crystal, system, theory, remark, adsorption energy (negative if bound) [eV]
"BCl3 adsorbed on dried amorphous SiO2, with strained, exposed Si and 1.4 free OH per nm²", "coverage 0.69 per nm², intact", ωB97M-V//r2SCAN+rVV10, "the same calculation in r2SCAN+rVV10 missed its lab check; one small patch, and a learned potential made the glass; the surface is metastable, as it has a lower form; at best metastable, as a reacted form is lower in r2SCAN+rVV10", -0.63